DFT results

- m-HfO2(-111) fluorinated to 18.3 F per nm², top Hf atom (originally bonded to 6 F; already out on the surface, 6.3 Å from its lattice site) carrying 2 NH3, in a rebuilt form of the surface, 1.31 nm² cell: r2SCAN+rVV10 (remark: the surface has many rebuilt forms, and lower ones may exist; the surface is metastable, as it has a lower form) Bader charge on Hf 2.81 e, overall QTAIM (Bader) charge of the ligands 0.27 e, outward displacement of the Hf atom -0.29 Å, shortest bond length between the Hf atom and the surface 2.15 Å, number of surface atoms still bonded to the Hf atom 3
- HfF4(-111), top Hf atom (originally bonded to 6 F) carrying 1 C2H5 (the surface has 1 F fewer), 1.78 nm² cell: r2SCAN+rVV10 Bader charge on Hf 2.75 e, overall QTAIM (Bader) charge of the ligands -0.48 e, outward displacement of the Hf atom 0.02 Å, shortest bond length between the Hf atom and the surface 2.07 Å, number of surface atoms still bonded to the Hf atom 4